{"compound": "Ho2Sn2O7", "space_group": "Fd-3m", "method": "r²SCAN", "electron density of states mass [m_e]": 0.35, "effective density of conduction states at 300 K [per cm³]": 5.2e+18, "distance to the next conduction band [eV]": 1.73, "hole mass [m_e]": 1.8, "hole density of states mass [m_e]": 4.5, "effective density of valence states at 300 K [per cm³]": 2.4e+20}
{"compound": "ZrPt₃Al₂", "space_group": "#194", "method": "r²SCAN", "wavelength (dip in reflectance) [nm]": 440, "reflectance (dip in reflectance) [%]": 38}
{"compound": "Ca₂ScZrO₆", "space_group": "#14", "method": "r²SCAN", "plasma frequency [eV]": 1.24, "rms Fermi velocity [×10⁵ m/s]": 1.01, "resistivity times mean free path [×10⁻¹⁶ Ω m²]": 35.5, "lowest plasma frequency [eV]": 0.84, "highest plasma frequency [eV]": 1.73, "resistivity times mean free path along best axis [×10⁻¹⁶ Ω m²]": 19.3}
{"compound": "C₈H₂₄N₆NiO₄", "space_group": "#2", "method": "r2SCAN+rVV10", "effective density of valence states at 300 K [per cm³]": 2e+20, "distance to the next valence band of its spin [eV]": 0.22, "distance to the valence top of the other spin [eV]": 1.26}
{"compound": "CdZnO₂", "space_group": "#8", "method": "r²SCAN", "electrons per atom (filled shells, Cd 4d)": 9.9, "band centre from the valence band top (filled shells, Cd 4d) [eV]": -6.96, "electrons per atom (filled shells, Zn 3d)": 9.9, "band centre from the valence band top (filled shells, Zn 3d) [eV]": -4.67, "electrons per atom (filled shells, O 2p)": 5.3, "band centre from the valence band top (filled shells, O 2p) [eV]": -2.53}
{"compound": "SrZnSn", "space_group": "#194", "method": "r²SCAN", "energy of formation [eV per atom]": -0.6}
{"compound": "LaPdGaGe₂", "space_group": "#119", "method": "r²SCAN", "states at the Fermi level per eV per atom of its element (Ge 4p)": 0.17}
{"compound": "C₅H₄O₄", "space_group": "#63", "method": "r2SCAN+rVV10", "electron density of states mass [m_e]": 4.2, "effective density of conduction states at 300 K [per cm³]": 2.2e+20, "distance to the next conduction band [eV]": 0.08, "hole mass [m_e]": 3.2, "hole density of states mass [m_e]": 4.3, "effective density of valence states at 300 K [per cm³]": 2.3e+20}
{"compound": "La2Rh4AuSn3", "space_group": "P-4m2", "method": "r²SCAN", "reflectance (450 nm) [%]": 52, "reflectance (550 nm) [%]": 51, "reflectance (633 nm) [%]": 54, "reflectance (650 nm) [%]": 54}
{"compound": "Ca(HF2)2", "space_group": "Fddd", "method": "r²SCAN", "field gradient Vzz (Ca) [×10²¹ V/m²]": 0.84, "field gradient's asymmetry (Ca)": 0.40, "quadrupole coupling size (Ca) [MHz]": 0.832, "highest NQR line (Ca) [MHz]": 0.175, "field gradient Vzz (H) [×10²¹ V/m²]": 0.87, "field gradient's asymmetry (H)": 0.00}
{"compound": "Y₂AuAl", "space_group": "#123", "method": "r²SCAN", "states at Fermi level with spin-orbit coupling [per eV per atom]": 0.64}
{"compound": "Ba2Ca2BiAsO", "space_group": "I4mm", "method": "r2SCAN+rVV10", "field gradient Vzz (Ca) [×10²¹ V/m²]": -4.14, "field gradient's asymmetry (Ca)": 0.04, "quadrupole coupling size (Ca) [MHz]": 4.09, "highest NQR line (Ca) [MHz]": 0.876, "field gradient Vzz (Bi) [×10²¹ V/m²]": 7.46, "field gradient's asymmetry (Bi)": 0.00}
{"compound": "MnCo₅Al₄", "space_group": "#123", "method": "r²SCAN", "remark": "metallic, and in good metals electrons carry most of the heat", "electronic thermal conductivity by Wiedemann Franz at 300 K (PBEsol) [W/(m K)]": 61, "bulk over shear modulus": 1.47, "longitudinal sound speed [km/s]": 7.24, "transverse sound speed [km/s]": 4.32, "mean sound speed [km/s]": 4.78, "Debye temperature [K]": 632, "minimum lattice thermal conductivity [W/(m K)]": 1.7}
{"compound": "SrAg₂GaAl", "space_group": "#129", "method": "r²SCAN", "electrons per atom (filled shells, Ag 4d)": 9.8, "band centre from the Fermi level (filled shells, Ag 4d) [eV]": -5.37, "electrons per atom (filled shells, Ga 4s)": 1.4, "band centre from the Fermi level (filled shells, Ga 4s) [eV]": -5.96, "electrons per atom (filled shells, Ga 4p)": 2.4, "band centre from the Fermi level (filled shells, Ga 4p) [eV]": -2.45}
{"compound": "C₁₂H₁₈Mn₃N₄O₁₈", "space_group": "#2", "method": "r2SCAN+U+rVV10", "mean Bader charge (N) [e]": -1.33, "mean Bader charge (H) [e]": 0.58, "mean Bader charge (Mn) [e]": 1.60, "mean Bader charge (C) [e]": 1.09, "mean Bader charge (O) [e]": -1.28}
{"compound": "La5MgIn4", "space_group": "P4/mmm", "method": "r²SCAN", "resistivity times mean free path along worst axis [×10⁻¹⁶ Ω m²]": 47.2, "spin polarisation of current [%]": 4}
{"compound": "LaAg2PuO2Te2", "space_group": "P4mm", "method": "r²SCAN", "distance to the next valence band of its spin [eV]": 0.01}
{"compound": "BaWF₆", "space_group": "#12", "method": "r2SCAN+U", "field gradient Vzz (Ba) [×10²¹ V/m²]": -7.35, "field gradient's asymmetry (Ba)": 0.86, "quadrupole coupling size (Ba) [MHz]": 41.9, "highest NQR line (Ba) [MHz]": 23.4, "field gradient Vzz (W) [×10²¹ V/m²]": -25.0, "field gradient's asymmetry (W)": 0.26}
{"compound": "C₄H₁₄N₂O₁₀Te₂V₂", "space_group": "#14", "method": "r2SCAN+U+rVV10", "electron mass (along c) [m_e]": 6.7, "electron mass (along b) [m_e]": 16}
{"compound": "Y₃Pd₂Zn", "space_group": "#123", "method": "r²SCAN", "reflectance (450 nm) [%]": 32, "reflectance (550 nm) [%]": 51, "reflectance (633 nm) [%]": 58, "reflectance (650 nm) [%]": 58}
{"compound": "SrPtCuAs₂", "space_group": "#129", "method": "r²SCAN", "wavelength (dip in reflectance) [nm]": 490, "reflectance (dip in reflectance) [%]": 26}
{"compound": "La₂Pt₃AgZn₄", "space_group": "#115", "method": "r²SCAN", "states at the Fermi level [per eV per atom]": 0.53}
{"compound": "Hf₂NiAu₃Al₂", "space_group": "#156", "method": "r²SCAN", "unscreened plasma energy of free electrons [eV]": 3.26, "least unscreened plasma energy over polarisations [eV]": 2.06, "lowest plasmon [eV]": 14.09, "sunlight absorbed by an opaque piece [%]": 50, "daylight through a 10 nm film [%]": 26, "width of hyperbolic range [eV]": 0.06}
{"compound": "CdPdH₂F₈", "space_group": "#12", "method": "r²SCAN", "r2SCAN gap without the coupling [eV]": 2.36}
{"compound": "Hf2ZrTaN", "space_group": "P4/mmm", "method": "r²SCAN", "mean Bader charge (Hf) [e]": 1.12, "mean Bader charge (Zr) [e]": 1.21, "mean Bader charge (Ta) [e]": -1.43, "mean Bader charge (N) [e]": -2.03}
{"compound": "MoRhPd2", "space_group": "P4mm", "method": "r²SCAN", "mean Bader charge (Mo) [e]": 0.79, "mean Bader charge (Rh) [e]": -0.33, "mean Bader charge (Pd) [e]": -0.23}
{"compound": "CaRuO₃", "space_group": "#167", "method": "r²SCAN", "states at the Fermi level [per eV per atom]": 0.33}
{"compound": "C₁₆H₁₄CdN₆S₄", "space_group": "#2", "method": "r2SCAN+rVV10", "electrons per atom (filled shells, Cd 4d)": 9.9, "band centre from the valence band top (filled shells, Cd 4d) [eV]": -7.00, "electrons per atom (filled shells, C 2p)": 2.6, "band centre from the valence band top (filled shells, C 2p) [eV]": -4.99, "electrons per atom (filled shells, N 2p)": 3.6, "band centre from the valence band top (filled shells, N 2p) [eV]": -4.21}
{"compound": "AgCuZnF6", "space_group": "P-31c", "method": "r²SCAN", "nearest neighbours (Cu–F) [Å]": 1.92, "nearest neighbours (Zn–F) [Å]": 2.03, "nearest neighbours (Ag–F) [Å]": 2.35}
{"compound": "MgHf₂N₃", "space_group": "#62", "method": "r²SCAN", "volume [Å³ per atom]": 11}
{"compound": "TiTa₂Te₆", "space_group": "#12", "method": "r2SCAN+rVV10", "mean Bader charge (Ti) [e]": 1.47, "mean Bader charge (Ta) [e]": 1.32, "mean Bader charge (Te) [e]": -0.68}
{"compound": "Fr₂KYCl₆", "space_group": "#225", "method": "r2SCAN+rVV10", "energy of formation [eV per atom]": -2.5}